DFT results

Crystal & Method & Remark & Result \\
\hline
non-crystalline HfO$_2$-Al$_2$O$_3$-Sc$_2$O$_3$ (24.1 mol% Al$_2$O$_3$ and 21.9 mol% Sc$_2$O$_3$, balance HfO$_2$) & r2SCAN+rVV10 & a learned potential made the glass & c$_v$ (harmonic, 100 K) 0.152 J/(g K); c$_v$ (harmonic, 150 K) 0.243 J/(g K); c$_v$ (harmonic, 200 K) 0.318 J/(g K); c$_v$ (harmonic, 250 K) 0.376 J/(g K); c$_v$ (harmonic, 300 K) 0.419 J/(g K); c$_v$ (harmonic, 400 K) 0.476 J/(g K) \\
amorphous Ni59Zr34Cu7 & DFT-r2SCAN & a learned potential made the glass & c$_v$ (harmonic, 500 K) 0.348 J/(g K); c$_v$ (harmonic, 600 K) 0.351 J/(g K) \\
non-crystalline Bi$_2$O$_3$-doped TiO$_2$ (11.1 mol% Bi$_2$O$_3$) & r2SCAN+rVV10 & a learned potential made the glass & c$_v$ (harmonic, 100 K) 0.193 J/(g K); c$_v$ (harmonic, 150 K) 0.299 J/(g K); c$_v$ (harmonic, 200 K) 0.382 J/(g K); c$_v$ (harmonic, 250 K) 0.444 J/(g K); c$_v$ (harmonic, 300 K) 0.489 J/(g K); c$_v$ (harmonic, 400 K) 0.547 J/(g K) \\
non-crystalline Ga$_2$O$_3$-SnO$_2$-ZnO (33.5 mol% ZnO and 24.2 mol% Ga$_2$O$_3$, balance SnO$_2$) & r2SCAN+rVV10 & a learned potential made the glass & c$_v$ (harmonic, 500 K) 0.515 J/(g K); c$_v$ (harmonic, 600 K) 0.532 J/(g K) \\
non-crystalline SiO$_2$-BaO-Nb$_2$O$_5$ (32.8 mol% BaO and 13 mol% Nb$_2$O$_5$, balance SiO$_2$) & r2SCAN+rVV10 & a learned potential made the glass & c$_v$ (harmonic, 100 K) 0.211 J/(g K); c$_v$ (harmonic, 150 K) 0.300 J/(g K); c$_v$ (harmonic, 200 K) 0.368 J/(g K); c$_v$ (harmonic, 250 K) 0.423 J/(g K); c$_v$ (harmonic, 300 K) 0.467 J/(g K); c$_v$ (harmonic, 400 K) 0.530 J/(g K) \\
non-crystalline Ge$_{49}$Te$_{32}$In$_{19}$ & r2SCAN+rVV10 & a learned potential made the glass & c$_v$ (harmonic, 500 K) 0.250 J/(g K); c$_v$ (harmonic, 600 K) 0.251 J/(g K) \\
non-crystalline Hf$_{0.8}$Ti$_{0.2}$O$_2$ & r2SCAN+rVV10 & a learned potential made the glass & c$_v$ (harmonic, 500 K) 0.362 J/(g K); c$_v$ (harmonic, 600 K) 0.374 J/(g K) \\
non-crystalline Ga$_2$O$_3$-HfO$_2$ (33.3 mol% Ga$_2$O$_3$, balance HfO$_2$) & r2SCAN+rVV10 & a learned potential made the glass & c$_v$ (harmonic, 100 K) 0.143 J/(g K); c$_v$ (harmonic, 150 K) 0.212 J/(g K); c$_v$ (harmonic, 200 K) 0.267 J/(g K); c$_v$ (harmonic, 250 K) 0.308 J/(g K); c$_v$ (harmonic, 300 K) 0.339 J/(g K); c$_v$ (harmonic, 400 K) 0.378 J/(g K) \\